DFT (r2SCAN) run on Sr2OI2 (Ibam), anion: I finished: ΔE_hydrolysis (to HI) = 0.52 eV per H₂O